Calculated properties

HSEsol gives the (100) surface of Nb2WMo6 (space group C2/m) (6.1 Å film) a calculated band gap of 0.00 eV.
MGGAC gives the (100) CdZn₂STe₂ surface (space group #44) (thickness t = 12.6 Å) a calculated smallest direct gap of 2.388 eV.
GGA-PBEsol gives the Si_Rh⁰ defect in YbRh₂Si₂ (space group #139) (25-atom supercell, referenced to the pure elements) a formation enthalpy of 2.34 eV.
HSE06 predicts that a (010) film of FeCo2B (about 10 Å thick, with Mn for the outermost Co) has a net magnetic moment μ of 1.96 μB per atom.
r²SCAN gives the (110) Pb₇S₃Se₄ surface (space group #12) (thickness t = 8.3 Å) an E_vac − E_CBM of 3.62 eV.
MACE-MPA-0 (machine-learned potential) gives the (110) surface of RuBiSb (space group P21/c) (8.7 Å film) a surface energy σ of 1.00 J m⁻².
r²SCAN gives the V_Zr⁰ defect in Hf₆Zr₂N (space group #225) (calculated in a cell of 36 atoms) an average outward movement of the atoms coordinating the defect site of 0.029 Å and a maximum change in position of a host atom of 0.054 Å.
r²SCAN predicts that the (112̄0) NaTmS₂ surface (space group #166) (thickness t = 3.9 Å) has an ionization energy of 5.86 eV.
HSE06 predicts that the Pb_Na defect (site 1 of 2) in Na₂LiIrCl₆ (space group #146) (on 1 of 8 sublattice sites) has a calculated maximum bandgap in the neighbourhood of the Fermi energy of 2.940 eV, a calculated energy gap between occupied and unoccupied states of 0.000 eV, a M_tot per cell of 1 Bohr magnetons and a largest atomic spin magnetic moment of 0.193 Bohr magnetons.
r²SCAN gives monoclinic Cu₂GeS₃ a mean interatomic distance between sulfur and its 4 nearest neighbouring atoms of 2.282 Å.
r²SCAN gives the Mn_Pt defect (5-fold site) in MoPt₂Si₃ (space group #26) (with 12.5% manganese) a density of electronic states g(E) within roughly 0.4 eV on either side of the Fermi level of 0.248 states/eV per atom, a near-EF spin polarization of -16.76 %, a M_tot per cell of 2.925 Bohr magnetons and a largest atomic spin magnetic moment of 2.988 Bohr magnetons.
HSE06 gives the (100) surface of Y2Ag2Sn (space group P4/mbm) (15.2 Å film) a density of electronic states g(E) within roughly 0.2 eV on either side of the Fermi level of 0.620 states/eV per atom.
r²SCAN gives the V_Zn⁰ defect (site 3 of 3) in HfFe₆Zn₆ (space group #12) (26-atom supercell, referenced to the pure elements) a formation enthalpy of 1.54 eV.
r²SCAN gives Pd substituting for Ni in Ni2SiO4 (space group Fd-3m) (1 in 8) an a-axis lattice constant of 8.106 Å, a mean dopant-site bond length (CN = 6) of 2.179 Å and an atomic volume change ΔΩ/Ω0 of 2.421 %.
HSE06 gives the (001) PdAu₃In surface (space group #63) (thickness t = 7.9 Å) a vacuum work function of 4.70 eV.
PET-MAD-S 1.6 (machine-learned potential) gives Ti₂Pd₂In (space group #127) a formation energy from the elements of -0.55 eV/atom.